(001)-oriented polar orthorhombic Hf0.5Zr0.5O2 (space group Pca2_1) between short-circuited titanium-terminated TiN(111) electrodes, 8 cation planes thick, ordered alloy, rock-salt TiN strained to fit the film, abrupt single-domain model, polarization counted from cubic fluorite, with Hf in place of all the outermost cations at its top interface, polarized away from the top interface, at the interface that the polarization points toward by r2SCAN+rVV10 (remark: not checked against measurements; the film became distorted at an interface; the film reconstructed here) => distance from the film's outermost cations to the electrode's first plane 2.63 Å, buckling of the electrode's first plane 0.19 Å, Bader charge of the nearer half of the electrode 5.91 e/nm², mean Bader charge of the film's outermost O -1.41 e, greatest height of the film's O beyond its outermost cations 1.53 Å
(0001)-oriented wurtzite-type Zn0.67Mg0.33O between Ru(0001) electrodes at zero bias, 8 cation planes thick, ordered alloy with zigzag chains of the rarer cation, hcp Ru strained to fit the film, abrupt single-domain model, at the interface that the polarization points toward by r2SCAN+rVV10 (remark: not checked against measurements) => distance from the film's outermost cations to the electrode's first plane 2.52 Å, buckling of the electrode's first plane 0.10 Å, Bader charge of the nearer half of the electrode -1.89 e/nm², mean Bader charge of the film's outermost O -1.40 e, greatest height of the film's O beyond its outermost cations -0.68 Å
wurtzite Ga0.67Sc0.33N(0001) capacitor with short-circuited Au(111) electrodes, 8 cation planes thick, ordered alloy with zigzag chains of the minority cation, fcc Au strained to the film, abrupt single-domain model, at the interface the polarization points toward by r2SCAN+rVV10 (remark: not checked against measurements) => distance from the film's outermost cations to the electrode's first plane 2.47 Å, buckling of the electrode's first plane 0.06 Å, Bader charge of the nearer half of the electrode -3.42 e/nm², mean Bader charge of the film's outermost N -1.64 e, greatest height of the film's N beyond its outermost cations -0.61 Å
(0001)-oriented wurtzite-type AlN between Ru(0001) electrodes at zero bias, 16 cation planes thick, hcp Ru strained to fit the film, abrupt single-domain model, at the interface that the polarization points away from by r2SCAN+rVV10 (remark: not checked against measurements) => distance from the film's outermost cations to the electrode's first plane 2.64 Å, buckling of the electrode's first plane 0.05 Å, Bader charge of the nearer half of the electrode 2.91 e/nm², mean Bader charge of the film's outermost N -2.08 e, greatest height of the film's N beyond its outermost cations 0.58 Å
short-circuited Pt(111)/Hf0.5Zr0.5O2(111)/Pt(111) capacitor with the film in the ferroelectric Pca2_1 phase, 6 cation planes thick, ordered alloy, fcc Pt strained to fit the film, abrupt single-domain model, polarization counted from cubic fluorite, with 1 O added for each outermost cation at its top interface, polarized away from the top interface, at the interface that the polarization points toward by r2SCAN+rVV10 (remark: not checked against measurements; an electrode reconstructed) => distance from the film's outermost cations to the electrode's first plane 2.77 Å, buckling of the electrode's first plane 0.33 Å, Bader charge of the nearer half of the electrode -1.51 e/nm², mean Bader charge of the film's outermost O -1.22 e, greatest height of the film's O beyond its outermost cations 0.85 Å
a shorted capacitor of polar (Pca21) Hf0.5Zr0.5O2 (111) between Rh(111) electrodes, 6 cation planes thick, ordered alloy, fcc Rh strained to fit the film, abrupt single-domain model, polarization counted from cubic fluorite, with 1/2 O removed and 1/2 F added for each outermost cation at its top interface, polarized toward the top interface, at the interface that the polarization points away from by r2SCAN+rVV10 (remark: not checked against measurements) => distance from the film's outermost cations to the electrode's first plane 2.87 Å, buckling of the electrode's first plane 0.15 Å, Bader charge of the nearer half of the electrode 0.92 e/nm², mean Bader charge of the film's outermost O -1.23 e, greatest height of the film's O beyond its outermost cations 0.98 Å
zero-bias MIM junction of FE HfO2(111) (Pca2_1) with Ru(0001) on both sides, 6 cation planes thick, hcp Ru strained to fit the film, abrupt single-domain model, polarization counted from cubic fluorite, with 1/2 O added and 1/2 H added for each outermost cation at its top interface, polarized away from the top interface, at the interface that the polarization points toward by r2SCAN+rVV10 (remark: not checked against measurements) => distance from the film's outermost cations to the electrode's first plane 2.82 Å, buckling of the electrode's first plane 0.16 Å, Bader charge of the nearer half of the electrode -0.67 e/nm², mean Bader charge of the film's outermost O -1.27 e, greatest height of the film's O beyond its outermost cations 0.80 Å
(001)-oriented polar orthorhombic Hf0.5Zr0.5O2 (space group Pca2_1) between short-circuited oxygen-terminated IrO2(100) electrodes, 8 cation planes thick, ordered alloy, rutile IrO2 strained to fit the film, abrupt single-domain model, polarization counted from cubic fluorite, with 1 O added for each outermost cation at its top interface, polarized toward the top interface, at the interface that the polarization points away from by r2SCAN+rVV10 (remark: not checked against measurements) => distance from the film's outermost cations to the electrode's first plane 1.83 Å, buckling of the electrode's first plane 0.34 Å, Bader charge of the nearer half of the electrode 0.06 e/nm², mean Bader charge of the film's outermost O -1.02 e, greatest height of the film's O beyond its outermost cations 1.65 Å
(001)-oriented polar orthorhombic HfO2 (space group Pca2_1) between short-circuited titanium-terminated TiN(111) electrodes, 8 cation planes thick, rock-salt TiN strained to fit the film, abrupt single-domain model, polarization counted from cubic fluorite, with 1/2 O added and 1/2 H added for each outermost cation at its top interface, polarized away from the top interface, at the interface that the polarization points away from by r2SCAN+rVV10 (remark: not checked against measurements) => distance from the film's outermost cations to the electrode's first plane 2.85 Å, buckling of the electrode's first plane 0.25 Å, Bader charge of the nearer half of the electrode 10.33 e/nm², mean Bader charge of the film's outermost H -0.57 e, mean Bader charge of the film's outermost O -1.37 e, greatest height of the film's H beyond its outermost cations 1.70 Å
a shorted capacitor of polar (Pca21) Hf0.5Zr0.5O2 (001) between ZrN(001) electrodes, 8 cation planes thick, ordered alloy, rock-salt ZrN strained to fit the film, abrupt single-domain model, polarization counted from cubic fluorite, at the interface that the polarization points away from by r2SCAN+rVV10 (remark: not checked against measurements; the film reconstructed here) => distance from the film's outermost cations to the electrode's first plane 3.03 Å, buckling of the electrode's first plane 0.13 Å, Bader charge of the nearer half of the electrode 2.57 e/nm², mean Bader charge of the film's outermost O -1.34 e, greatest height of the film's O beyond its outermost cations 1.00 Å
wurtzite Al0.67Sc0.33N(0001) film sandwiched between Ti-terminated TiN(111) electrodes under short-circuit conditions, 8 cation planes thick, ordered alloy with zigzag chains of the rarer cation, rock-salt TiN strained to fit the film, abrupt single-domain model, with Pt in place of the metal of the electrode's first plane at its top interface, polarized toward the top interface, at the interface that the polarization points toward by r2SCAN+rVV10 (remark: not checked against measurements; the electrode is strained by up to 5.6%; an electrode reconstructed) => distance from the film's outermost cations to the electrode's first plane 2.28 Å, buckling of the electrode's first plane 0.11 Å, Bader charge of the nearer half of the electrode -6.91 e/nm², mean Bader charge of the film's outermost N -2.16 e, greatest height of the film's N beyond its outermost cations -0.18 Å